Computed values

With rev-vdW-DF2, we obtain for single W atom on freestanding 1H-NbS₂ monolayer with an S divacancy formed by removing the top and bottom S atoms of one column (in its adsorbed configuration) (remark: the same calculation in r2SCAN+rVV10 missed its lab check) a distance from the sheet's mid-plane of 1.46 Å. With r²SCAN, we obtain for hydrogen displaced off-center from the tantalum lattice site in Ta (tantalum metal) (No. 229) a relaxation volume (216-site supercell) of -6.5 Å³, a distance from the defect atom to the nearest Ta atom of 1.92 Å, a displacement of the H defect atom from the center of its site of 1.45 Å and a Bader charge of the H defect atom of -0.60 e. With transition-state theory on RPBE with r2SCAN+rVV10's prefactor, we obtain for an isolated Ir adatom at an Ti-alloyed B-type step edge on Ir(111) (Ti in alternate edge sites) (remark: the same calculation in r2SCAN+rVV10 missed its lab check on barriers; the adatom is metastable, as it's lower once it enters or rearranges the surface; the added element's arrangement is assumed) a rate per path of hopping on the terrace (25 °C) of 400000 s⁻¹, a rate per path of hopping on the terrace (100 °C) of 9.4e+06 s⁻¹, a rate per path of hopping on the terrace (250 °C) of 3.4e+08 s⁻¹ and a rate per path of hopping on the terrace (400 °C) of 2.5e+09 s⁻¹. Calculations on CH₃CH₂OH* + Cl* → CH₃CH₂O* + HCl* on Rh(111) with r2SCAN+rVV10//rev-vdW-DF2 (remark: the same calculation in rev-vdW-DF2 missed its lab check; a lower path, on which other bonds change too, may exist; the slab's lower magnetic state isn't used) yield an activation barrier from the separately adsorbed reactants of 1.92 eV. Calculations on the reaction RuO4 → RuO4* (between the inhibitors) at a full inhibitor layer of benzenethiol (bound by PhSH → C6H5S* + ½ H2; 5.4 per nm²), less one molecule per cell, on Cu(111) (clean surface) (cell footprint 1.48 nm², gas pressure set to 10 Pa) with transition-state theory on r2SCAN+rVV10 (remark: not checked against measurements; from a constrained structure, not a true saddle; the inhibitors move aside, over an unknown barrier; the top may be a constrained point on the way into the layer; with estimated vibrations) yield a log10 of the reverse rate constant in s⁻¹ (250 °C) of -11.6 and a log10 of the reaction probability per collision (250 °C) of -2.3. With r²SCAN, we obtain for Cd on the Si site in β-silicon nitride (No. 176) (charge -2, atom: N with 2 Si at 1.63 to 1.64 Å and 1 Cd at 2.07 Å, 2.1 Å from the defect) a Bader charge of N (ground state) of -2.16 e and a change in the Bader charge of N (from the perfect crystal) of 0.15 e. Calculations on gaseous B2Br4⁻ (doublet, anion of: diboron tetrabromide) with ωB97X-D3(BJ) yield a zero-point energy of 0.291 eV, a lowest harmonic wavenumber of 36 cm-1 and a highest harmonic wavenumber of 1237 cm-1. Calculations on the gas-phase reaction AgMe → Ag + Me with a collision-limit estimate on ωB97M(2)//PBE0-D3(BJ) (remark: not checked against measurements) yield a log10 of an upper bound on the high-pressure rate constant in s⁻¹ (200 °C) of -4.3, a log10 of an upper bound on the high-pressure rate constant in s⁻¹ (300 °C) of -0.8 and a log10 of an upper bound on the high-pressure rate constant in s⁻¹ (400 °C) of 1.7. Calculations on the (012) twin boundary of NiSi with the MnP structure with PBEsol + Landauer transport (remark: the same calculation in r2SCAN missed its lab check on pure metals' clean boundaries) yield a specific resistance of 1.66 fΩ m², a mean electron reflection probability of 47.2 % and a Landauer conductance per area of 0.2847 ×10¹⁵ S/m². Calculations on interstitial Hf in diamond cubic Si (Fd-3m) (in its lowest form at each charge) with HSE06 (remark: the spin is unsure) yield a change in formation energy at a hydrostatic volume change of -1.5% (charge +1, Fermi level at the valence band top) of 132 meV, a change in formation energy at a hydrostatic volume change of +1.5% (charge +1, Fermi level at the valence band top) of -125 meV, a change in formation energy at -2% biaxial strain in the (001) plane in the most favourable orientation (charge +1, Fermi level at the valence band top) of 321 meV, a change in formation energy at +2% biaxial strain in the (001) plane in the most favourable orientation (charge +1, Fermi level at the valence band top) of -36 meV, a change in formation energy at -1% strain under uniaxial stress along [110] in the most favourable orientation (charge +1, Fermi level at the valence band top) of 122 meV and a change in formation energy at +1% strain under uniaxial stress along [110] in the most favourable orientation (charge +1, Fermi level at the valence band top) of -13 meV. With LDA, we obtain for anatase TiO2 with 1 Mg for Ti and 2 F for O in 16 formula units (lowest arrangement found, stress-free, space group C2, the ideal anatase cell's axes a ≤ b, single domain at 0 K and fixed strain) (remark: the same calculation in r2SCAN+rVV10 missed its lab check) a permittivity between fields of ±1 MV/cm (along b) of 50.3, a polarization induced by 1 MV/cm (along b, in the stiffer sense) of 4.35 μC/cm², an energy density stored at 1 MV/cm (along b, in the stiffer sense) of 2.16 J/cm³, a polarization induced by 1 MV/cm (along b, in the softer sense) of 4.38 μC/cm² and an energy density stored at 1 MV/cm (along b, in the softer sense) of 2.18 J/cm³. Calculations on an O atom (neighbours Ga at 1.82 Å (which has 4 O), Ga at 1.93 Å (3 O), In at 2.18 Å (5 O); 3.2 Å from the defect) at an O vacancy (charge +1; the missing O was bonded to 1 In and 3 Ga; nearest metals Ga at 1.8 Å, Ga at 2.1 Å, Ga at 2.5 Å, In at 2.5 Å and Ga at 3.2 Å) in amorphous indium gallium zinc oxide with an atomic ratio of In:Ga:Zn = 1:4:1 with LAK on r2SCAN geometries (remark: not checked against measurements; a learned potential made the glass; this form is never the stable one in HSE06) yield an isotropic ¹⁷O hyperfine coupling of -63.0 MHz, a principal ¹⁷O hyperfine value (smallest in size) of -50.5 MHz, a principal ¹⁷O hyperfine value (middle in size) of -50.7 MHz and a principal ¹⁷O hyperfine value (largest in size) of -87.7 MHz. With transition-state theory on ωB97M-V//r2SCAN+rVV10, we obtain for the reaction [C4H9S]* + HfCl4 → Cl* + [C4H9S]HfCl3 at a full inhibitor layer of butanethiol (bound by BuSH + OH* → C4H9S* + H2O; 3.0 per nm²) on hydroxylated m-ZrO₂(1̄11) with 4.5 bridging OH/nm² (cell footprint 1.33 nm², gas pressure set to 10 Pa) (remark: not checked against measurements; no saddle was found; the adsorbed product is only the whole precursor, with a bridging ligand; the products lie above the transition state; with estimated vibrations) a log10 of the net rate per site in s⁻¹, ignoring competing reactions (150 °C) of -22.8, a log10 of the net rate per site in s⁻¹, ignoring competing reactions (250 °C) of -14.7 and a log10 of the net rate per site in s⁻¹, ignoring competing reactions (350 °C) of -9.2. With r2SCAN+rVV10, we obtain for a free-standing (100) film of 6 cation layers cut from α-PbO2-type (Pbcn) SnO2 (indexed on a 4.7 × 5.7 × 5.2 Å cell, bare) (remark: the same calculation in HSE06 missed its lab check; the k-mesh can miss a band edge) an ionisation energy (from the bulk band edge, mean of both faces) of 8.93 eV. With r2SCAN on HSE06 geometries, we obtain for Mg on Al's site next to interstitial H in alpha-Al2O3 (R-3c) (charge +2, spin 1, about C1 symmetry, nucleus: O with 4 Al at 1.88 to 2.03 Å, 4.47 Å from the atom with the most spin) a quadrupole coupling eQVzz/h of ¹⁷O of -1.30 MHz and a net spin on the atom (in its Voronoi cell) of 0.176 electrons. With r2SCAN-D4//ωB97X-D3(BJ), we obtain for neutral loss of CO on electron ionization of gaseous Ni(C₂H₄)(CO)₂ (products: Ni(C₂H₄)(CO)⁺ + CO + 2 e⁻) (remark: not checked against measurements; the double hybrid and the other functionals disagree) a thermochemical threshold energy at 0 K of 9.65 eV. With r²SCAN, we obtain for tungsten on a platinum site at a coherent twin boundary (CTB) on (111) in Pt (platinum) (No. 225) (remark: this method missed its lab check; the reference site may not be converged) a change in the fault energy per 1% of sites (estimated for a dilute random solution) of -3.3 mJ/m². Calculations on an in-layer tungsten interstitial in freestanding single-layer 2H-WSe₂ biaxially stretched by 4% with rev-vdW-DF2 (remark: not checked against measurements) yield a formation energy when neutral (from bcc W) of 3.30 eV, a formation energy when neutral (W-rich) of 3.30 eV and a formation energy when neutral (Se-rich) of 4.65 eV. Calculations on an In atom (bonded to 4 O at 2.05 to 2.12 Å) in amorphous indium gallium oxide with an atomic In:Ga ratio of 1:2 (sample 1, generated by quenching, no defect introduced) with r²SCAN (remark: such values missed their lab check, which had only other elements; a learned potential made the glass) yield a quadrupole coupling C_Q of ¹¹⁵In of -239 MHz and a field-gradient asymmetry η of 0.85. With r2SCAN+rVV10, we obtain for the reaction HCl(g) → HCl(surface, split or whole) on rearranged form of bare monoclinic HfO2(001), after adsorbing 0.9 HCl per nm² (1.05 nm² cell) (remark: not checked against measurements) a mean reaction energy (from zero up to this coverage) of -2.93 eV. Calculations on B on the Ta site in ferroelectric lithium tantalate (No. 161) with r²SCAN (remark: this charge state isn't settled) yield a Bader charge of the B atom (defect charge +4) of 2.43 e, a Bader charge of the B atom (defect charge +3) of 2.43 e and a Bader charge of the B atom (defect charge -2) of 2.42 e. Calculations on one Kr atom in amorphous carbon hydrogenated to 36 at.% H (model composition C₉₆H₅₄) (bottleneck of one simulation box, all-C ring of size 21, nearest atom of the unperturbed glass 1.72 Å from the center, minimum guest–host separation r(Kr···H) = 2.11 Å) with PBE0-D3(BJ) on r2SCAN+rVV10 geometries (remark: not checked against measurements; the glass is a bond-switching model) yield a barrier to permeation (highest point of the easiest path through the glass, relative to the free gas) of 2.69 eV and a barrier to diffusion (highest point of the easiest path through the glass, relative to the lowest site) of 2.14 eV. With r²SCAN, we obtain for F on O's site in Si2ON2 (Cmc21) a distance from the F atom to its nearest neighbour, Si (charge -1) of 1.81 Å and a displacement of the F atom from the lattice site (charge -1) of 1.53 Å. With LAK + defect scattering theory, we obtain for fluorine displaced off-center from the silicon lattice site in TaSi₂ (tantalum disilicide) (No. 180) (remark: not checked against measurements) a residual resistivity in the dilute limit (averaged over directions) of 51.3 μΩ cm per at.%. With LDA, we obtain for Sn-doped polar orthorhombic HfO₂ (Pca2₁) with Sn on 6.25% of cation sites ((111) layer strained biaxially by 0%, random alloy modelled by a single Hf₃₀Sn₂O₆₄ SQS, no domain walls, long axis as 1 and polarization direction as 3, fluorite taken as the nonpolar reference) (remark: not checked against measurements) a piezoelectric constant d33,f of a clamped film (along its normal) of -1.58 pm/V. Calculations on gaseous Ti(NEt2) (name: (diethylamido)titanium) with ωB97M-V//ωB97X-D3(BJ) (remark: a ground state's spin is unsure; not a one-electron transition, so may not be a spectrum's first strong band) yield a Ti 4s share of the orbital emptied by vertical ionization of 59 %, a Ti 3d share of the orbital emptied by vertical ionization of 32 %, a share of the orbital emptied by vertical ionization that lies outside the free atoms' occupied shells of 7 % and a root-mean-square radius of the orbital emptied by vertical ionization of 1.8 Å. Experiment gives NbSi2 (P6222) a work function of 4.34 eV. With r2SCAN+rVV10//rev-vdW-DF2, we obtain for the (101̄1) surface plane of NbSi₂ (niobium disilicide) (No. 181) (outer planes as cut: Si/NbSi/Nb/NbSi at depths of 0.0/0.5/1.1/1.7 Å) (remark: not checked against measurements) a work function of 4.57 eV. With r²SCAN, we obtain for B on the Zr site in HfZrO₄ (HZO) (No. 4) (atomically ordered alloy) a Bader charge of the B atom (defect charge +3) of 2.43 e and a Bader charge of the B atom (defect charge -1) of 2.41 e. Calculations on the reaction Mo(PhEt)2 → Mo(PhEt)* + PhEt* (Mo(PhEt)2 = bis(ethylbenzene)molybdenum) at a full inhibitor layer of pyridine (bound by pyridine → C5H4N* + ½ H2; 4.5 per nm²), less one molecule per cell, on bare TiN(100) (1.78 nm² cell) with r2SCAN+rVV10 (remark: not checked against measurements; a structure isn't fully relaxed; from a constrained structure, not a true saddle) yield a transition-state energy (relative to the separated reactants) of 4.61 eV and a shift of the transition-state energy by the inhibitor (inhibited less uninhibited surface, each at its best site) of 4.64 eV. With r2SCAN on HSE06 geometries, we obtain for Mn on In's site in bixbyite In2O3 (Ia-3) (charge +1, spin 3/2, on the In site with 6 O at a mean 2.18 Å, about S6 symmetry, nucleus: O with 4 In at 2.11 to 2.23 Å, 4.02 Å from the atom with the most spin, mean of 6 alike) (remark: in a test radical the isotropic part was over 25% off the all-electron value) an isotropic ¹⁷O hyperfine coupling a of -0.43 MHz and an axial ¹⁷O hyperfine coupling b (A∥ = a + 2b) of -0.23 MHz. Calculations on an O substitutional in cubic diamond (carbon) (q = -1, 1 unpaired spin, defect density 1e20 cm⁻³, without phonon-carrier scattering) with HSE06 (partly with r2SCAN force constants) + T-matrix and Boltzmann transport (remark: the same calculation in r2SCAN missed its lab check on dopants that give free carriers; leaves out scattering by the defect's spin or reorientation; rough, as its spin state depends on the k-points) yield a lattice thermal conductivity at 200 K of 1570 W/(m K), a lattice thermal conductivity at 400 K of 594 W/(m K) and a lattice thermal conductivity at 600 K of 482 W/(m K). Calculations on an Al atom (bonded to 3 O at 1.77 to 1.85 Å and 2 Ru at 2.52 to 2.92 Å; 2.3 Å into the amorphous Al2O3 from the electrode's outer plane) in a stack of Ru/a-Al₂O₃/Ru junction with (0001)-oriented electrodes with r2SCAN ΔSCF (remark: atoms' shifts narrowly missed their lab check; one small model of the interface; the stack has a lower, rebuilt form; the shift's zero is unsure by a few tenths of an eV; the frozen core made Al's shifts 12% off in test molecules) yield a core-level Al 2p binding-energy shift (relative to the mean line 3 to 5.5 Å from the metal in the amorphous Al2O3) of -1.07 eV.